First-principles data

orthorhombic WFeCo2P2(100) slab [No. 31], 7.2 Å film
functional: DFT (PBEsol)
density of states within about 0.2 eV of the Fermi level: 1.025 states/eV per atom
spin polarisation near the Fermi level: -17.69 %
largest spin moment on one atom: 1.786 μB

tetragonal CoAl3 [No. 123]
functional: DFT (PBEsol)
density of states within about 0.2 eV of the Fermi level: 0.442 states/eV per atom

tetragonal YInN2(110) slab [No. 123], 7.2 Å film
functional: DFT (PBEsol)
remark: doubtful
density of states within about 0.2 eV of the Fermi level: 0.081 states/eV per atom

RuC2 [Pmmn], (100) surface, 6.4 Å film
functional: DFT (PBEsol)
density of states within about 0.2 eV of the Fermi level: 0.542 states/eV per atom

trigonal Cu2ZrP2 [No. 164]
functional: RPBE
density of states within about 0.2 eV of the Fermi level: 0.140 states/eV per atom

hcp Tc(0001) slab, 13.2 Å film
functional: PW91
density of states within about 0.2 eV of the Fermi level: 0.815 states/eV per atom

monoclinic WP2(100) slab [No. 12], 3.7 Å film
functional: r2SCAN meta-GGA
remark: doubtful
density of states within about 0.2 eV of the Fermi level: 0.381 states/eV per atom

ThHg2, (11-20) thin film, about 7 Å thick, with In for the outermost Hg
functional: rev-vdW-DF2
density of states within about 0.2 eV of the Fermi level: 1.064 states/eV per atom

trigonal TlGaSeTe [No. 164], isolated sheet, 2 layers
functional: PBE+D3(BJ)
density of states within about 0.2 eV of the Fermi level: 0.115 states/eV per atom

NbW2Mo [Imm2], (010) surface, 9.1 Å film
functional: DFT (PBE)
density of states within about 0.2 eV of the Fermi level: 0.714 states/eV per atom

Pt2Mo-type VNi2(001) slab, 11.3 Å film
functional: r2SCAN meta-GGA
density of states within about 0.2 eV of the Fermi level: 1.169 states/eV per atom

rhombohedral YTaC2(11-20) slab [No. 166], 4.9 Å film
functional: RPBE
density of states within about 0.2 eV of the Fermi level: 0.499 states/eV per atom